Computed values

The Al_Ga-Mg_Ga complex in gallium(III) nitride (charge 0, spin 1/2, about C1 symmetry, nucleus: N with 3 Ga at 1.90 to 1.91 Å and 1 Mg at 2.05 Å, with the most spin) was studied in r2SCAN on HSE06 geometries (remark: may not be the lowest state of this charge; not fully relaxed; the cell is far too small for this state; in a test radical the isotropic part was over 25% off the all-electron value), where its ¹⁴N Fermi contact hyperfine constant equals 2.49 MHz and its dipolar hyperfine coupling T of ¹⁴N (A∥ = A_iso + 2T) equals 2.40 MHz.